Crystal & Space group & Theory & Remark & Energy of mixing from P and As in the Cmce structure [meV/atom] \\
\hline
As5P3 & P1 & PBEsol+D3(BJ) & doubtful: it includes the strain energy of another functional's geometry & 35.73 \\